First-principles data

Compound	Symmetry	Theory	Result
monoclinic Ag$_{8}$Au$_{2}$Ga	C2/m	r²SCAN	average Bader volume per Ag atom 16.8 Å3; average Bader volume per Au atom 19.5 Å3; average Bader volume per Ga atom 15.6 Å3
hexagonal CrMn$_{6}$Ge$_{6}$	P6/mmm	r2SCAN + SOC	spin contribution to the magnetization 0.63 T